First-principles data

Within DFT-HSE06, TlAgF<sub>5</sub> [Immm] is found to have a calculated minimum direct energy gap of 2.61 eV and a calculated SOC-corrected band gap of 2.25 eV. La<sub>2</sub>ZnGa<sub>7</sub> [P-4m2] was studied in DFT-r2SCAN, where its CIE 1976 lightness equals 82, its a* equals 1, its CIE b* equals 0.00 and its C* (CIELAB color) equals 1. Within DFT-r2SCAN, PdAu<sub>6</sub>In<sub>2</sub> [C2/m] is found to have an unscreened intraband plasma energy of 6.92 eV, a minimum unscreened ħω_p over polarizations of 6.23 eV, a plasmonic quality factor −ε<sub>1</sub>/ε<sub>2</sub> at 633 nm of 1.1, an α<sub>s</sub> (opaque sample) of 25 %, a daylight transmission at 10 nm thickness of 36 % and a hyperbolic spectral bandwidth Δ(ħω) of 0.00 eV. La<sub>3</sub>PtSn<sub>3</sub> [C2/m] was studied in DFT-r2SCAN, where its calculated SOC-corrected band gap equals 0.00 eV.